Simulation summary

With PBEsol+DMFT, we obtain for a neutral Fe vacancy in LaMnFeSi2 (space group I-4m2) (25-atom cell) a largest long-lived d-shell local moment in the paramagnetic state of 2.921 Bohr magnetons and a maximum equal-time d-shell moment of 3.226 Bohr magnetons.
Calculations on In substituting for Pt in Sr3CuPtO6 (space group C2/c) (1 in 4) with PBEsol+DMFT (remark: not the ground state) yield a largest long-lived d-shell local moment in the paramagnetic state of 0.770 Bohr magnetons and a maximum equal-time d-shell moment of 0.927 Bohr magnetons.
With PBEsol+DMFT, we obtain for Si substituting for Ge in Mn3Fe2Ge3 (space group P63/mcm) (1 in 12) a largest long-lived d-shell local moment in the paramagnetic state of 2.754 Bohr magnetons and a maximum equal-time d-shell moment of 3.115 Bohr magnetons.
With PBEsol+DMFT, we obtain for Cl_Se (next to 1 Mn, 1 Nb and 2 V) in NbVMnSe4 (niobium vanadium manganese selenide) (space group P1) (sublattice concentration 1/16) a largest long-lived d-shell local moment in the paramagnetic state of 4.068 Bohr magnetons and a maximum equal-time d-shell moment of 4.149 Bohr magnetons.